First-principles data

crystal & space group & method & result \\
\hline
rutile MoO$_2$ & - & r2SCAN+U+rVV10 & max. atomic moment 1.23 Bohr magnetons; μ$_{0M}$ 0.68 T; magnitude of the spin polarisation P at the Fermi energy 100 %; energy gain of the FM state over the most stable alternative spin configuration 88 meV per magnetic atom \\
Li6NiCl8 & Fm-3m & DFT-r2SCAN & max. atomic moment 1.61 Bohr magnetons; μ$_{0M}$ 0.00 T; energy gain of the FM state over the most stable alternative spin configuration -3 meV per magnetic atom \\